First-principles data

rev-vdW-DF2 run on SiH2I2* on Co/Si-terminated CoSi(100) precovered with 8.5 Cl*/nm², 1.17 nm² cell (remark: the surface itself rearranges; it may split as it lands) finished: I–Si bond length in the adsorbate = 2.46 angstrom, Si–H bond length in the adsorbate = 1.49 angstrom